First-principles data

When the cadmium scandium oxide CdSc<sub>3</sub>O (space group Pm-3m) is calculated with BLYP, the enthalpy of formation is -1.43 eV/atom.
We ran PBEsol on B19 TiPd (space group Pmma) and found that its minimum optical phonon frequency ω<sub>min</sub> at the Γ point (imaginary modes negative) is 77.30 cm⁻¹.
We ran EAM (force field) on Ti<sub>4</sub>NiAg intermetallic (space group P4/mmm) and found that its highest zone-center phonon frequency of the computed cell is 292.4 cm⁻¹.
When LaBiO2Te (space group I4mm) (on the lattice of LaYO2Te) is calculated with PET-OMat-S (machine-learned potential) (remark: without LO-TO splitting), the highest phonon wavenumber at q = 0 (without LO–TO splitting) is 400 cm⁻¹.
We ran r2SCAN on Mg<sub>3</sub>ZnS<sub>3</sub>Te (space group R3m) and found that its minimum optical phonon frequency ω<sub>min</sub> at the Γ point (imaginary modes negative) is 81.98 cm⁻¹.
We ran MGGAC on AsNO (space group I2<sub>1</sub>2<sub>1</sub>2<sub>1</sub>) (using the PNO cell parameters) and found that its theoretical E<sub>g</sub> is 3.61 eV.
When W<sub>2</sub>IrRh<sub>5</sub> intermetallic (space group Amm2) is calculated with PET-OMat-S (machine-learned potential), the K<sub>0</sub> is 303 GPa.
We ran MACE-MPA-0 (machine-learned potential) on rubidium niobate (space group P4mm) and found that its highest zone-center phonon frequency of the computed cell is 817.2 cm⁻¹.
When ScAgGa intermetallic (space group P-6m2) (-0.75% [1-100] uniaxial strain) is calculated with LDA, the average DOS within approximately ±0.2 eV of the Fermi level is 0.720 states/eV per atom, the average Fermi velocity is 4.294 10⁵ m/s, the E(ε) − E(0) is 0.534 meV/atom and the uniaxial stress (+ tensile, − compressive) is -1.326 GPa.
We ran r2SCAN on the palladium gallium oxide PdGaO<sub>2</sub> (space group P6<sub>3</sub>/mmc) and found that its electrical resistivity at 300 K is 5.6 μΩ-cm.
When the sodium gold aluminum fluoride NaAu<sub>2</sub>AlF<sub>6</sub> (space group R-3) is calculated with r2SCAN (remark: without LO-TO splitting), the highest phonon wavenumber at q = 0 (without LO–TO splitting) is 557 cm⁻¹.
We ran HSE06 on Pb<sub>3</sub>HgS<sub>2</sub>Te<sub>2</sub> (space group P3m1) (using the Cd<sub>3</sub>HgS<sub>2</sub>Te<sub>2</sub> cell parameters) and found that its theoretical E<sub>g</sub> is 0.59 eV.
We ran PBEsol on Zn<sub>3</sub>S<sub>2</sub>Te (space group P6<sub>3</sub>mc) and found that its elastic stiffness constant C<sub>33</sub> is 126.0 GPa, its elastic stiffness constant C<sub>44</sub> is 24.54 GPa, its ν<sub>H</sub> is 0.302, its v<sub>L</sub> (polycrystal) is 4.622 km/s, its isotropic aggregate V<sub>S</sub> is 2.461 km/s and its Debye temperature from elastic constants is 292.4 K.
We ran HSE06 on B<sub>4</sub>PAsSb<sub>2</sub> (space group Pmm2) (3 GPa) and found that its theoretical E<sub>g</sub> is 0.87 eV.
We ran DD-r²SCANH on the potassium magnesium copper selenide KMgCuSe<sub>2</sub> (space group P2/c) and found that its theoretical min. direct gap is 4.239 eV.
When ScAl3 (space group R-3m) is calculated with PBEsol, the V/N is 16.9 Å3/atom.
When the lanthanum rhodium germanide LaRhGe (space group P4/nmm) is calculated with BLYP, the theoretical E<sub>g</sub> is 0.00 eV.
When stannite Cu<sub>2</sub>CdGeTe<sub>4</sub> is calculated with PET-OMat-S+D3(BJ) (machine-learned potential), the enthalpy of formation is -0.10 eV/atom.
We ran LDA on TaVNi<sub>6</sub> intermetallic (space group Cmmm) (+2% [100] uniaxial strain) and found that its average DOS within approximately ±0.2 eV of the Fermi level is 0.566 states/eV per atom.
When RePt3 (space group I4/mmm) is calculated with optB86b-vdW, the V/N is 15.1 Å3/atom.
When LaCoAl<sub>5</sub> intermetallic (space group P4/mmm) is calculated with r²SCAN+rVV10, the average DOS within approximately ±0.2 eV of the Fermi level is 0.255 states/eV per atom.
When lead metatantalate (space group C2/m) is calculated with r²SCAN+rVV10, the enthalpy of formation is -2.75 eV/atom.
We ran HSE06 on wurtzite carborundum and found that its theoretical E<sub>g</sub> is 3.24 eV. When it is measured, the band gap is 3.2 eV (2H).
We ran AK13 on SnGe<sub>3</sub>Si<sub>2</sub>N<sub>8</sub> (space group R3m) and found that its CBM effective mass is 0.46 mₑ.